BeV2O6 (space group P-1) / r2SCAN+U / atomic volume 14.9 Å³ per atom
Ti2NbPt6 (space group Immm) / r2SCAN / atomic volume 15.4 Å³ per atom